* water-solvated [Sb(C10H13N2O8)] complex, roughly square pyramidal, singlet, ligand bound by 2 amine N and 3 carboxyl O, protonated at carboxyl O; ligand, in any protonation state: ethylenediaminetetraacetate: ωB97M-V/SMD//B3LYP-D4 with no outer waters intrinsic atomic orbital partial charge on antimony 1.55 e, intrinsic atomic orbital charge on the ethylenediaminetetraacetate ligand -1.55 e, IAO charge on the most positive H 0.438 e